| Crystal | Symmetry | Functional | Fermi-level limit for hole doping measured upward from the one-shot GW valence band top [eV] | n-type doping limit below the G0W0 CBM [eV] |
|---|---|---|---|---|
| Mg4ZnO5 | C2/m, monoclinic | r2SCAN for the defects, against the other code's G0W0 band edges | 1.21 | 1.68 |